Crystal, Space group, Case, Method, Remark, Result
CaFCl, P4/nmm, "neutral Cl interstitial, under +0.75% of biaxial strain in the (001) plane, 24-atom cell", LDA, -, displacement d_max of the most displaced host atom 2.462 Å
lithium selenide, "Immm, orthorhombic", at a (110) biaxial strain of +0.5%, PBE, -, lattice parameter along the a axis 4.256 Å; unit-cell parameter b 4.267 Å; c lattice constant 6.035 Å
Y2Al5In, "I4/mmm, tetragonal", -, PBEsol, doubtful: it includes the strain energy of another functional's geometry, mixing energy relative to YAl3 and YIn3 in the Pm-3m structure 26.00 meV atom⁻¹
ThSbTe, "P4/nmm, tetragonal", "neutral Te on the Th site, 24-atom simulation cell", PBEsol, -, density of states within about 0.4 eV of the Fermi energy 0.456 states/eV per atom